the indium gallium phosphide In4GaP5 [I-4] was studied in r2SCAN+SOC, where its volume equals 24.5 Å³/atom.

Within PBE0-1/3, the nickel zirconium fluoride NiZrF6 [Fm-3m] (remark: without LO-TO splitting) is found to have a top optical phonon of 678 cm-1.

Within PBEsol, CsK3Au2Sb2 [Pm] is found to have a computed band gap of 0.86 eV.

Within PBEsol, the strontium gallium phosphide SrGa2P2 [R-3m] (remark: doubtful: it relaxed to a cell whose proportions differ from the given one's by over 8%) is found to have a volume of 21.9 Å³/atom.